r2SCAN-D4/SMD//B3LYP-D4 with 12 explicit outer waters predicts that the aqueous equilibrium [Hf(OH)2(H2O)6]²⁺ + Cl⁻ + H⁺ ⇌ [HfCl(OH)(H2O)6]²⁺ + H2O (remark: not checked against measurements, and ωB97M-V/SMD's mean absolute error on binding constants is 1.8 log units) has a log_10 K (25 °C) of -3.1. DLPNO-CCSD(T)/CBS//B3LYP-D4 plus ωB97M-V/SMD solvation with no outer waters gives [MoO4]2- + C2H4O2 = [MoO3(C2H3O2)(OH)]2- (aqueous) (ligand, in any protonation state: acetate) (remark: not checked against measurements, and ωB97M-V/SMD's mean absolute error on binding constants is 8.1 log units) a log_10 K (25 °C) of -2.4. PBE0-D3(BJ)/SMD//B3LYP-D4 with 12 explicit outer waters predicts that the equilibrium in water between reactants [VO2(OH)2]⁻ + H4SiO4 and products [VO2(H3SiO4)(OH)]⁻ + H2O (ligand, in any protonation state: silicate) (remark: not checked against measurements, and ωB97M-V/SMD's mean absolute error on binding constants is 1.8 log units) has a log_10 K (25 °C) of 2.9. LC-ωPBE-D3(BJ)/SMD//B3LYP-D4 with no outer waters predicts that the binding of neutral H2O2 to [WO(O2)(OH)2(H2O)2] in water yielding [WO(O2)2(H2O)2] and 2 H2O (ligand, in any protonation state: peroxide) (remark: not checked against measurements, and ωB97M-V/SMD's mean absolute error on binding constants is 8.1 log units) has a log_10 K (25 °C) of 2.4.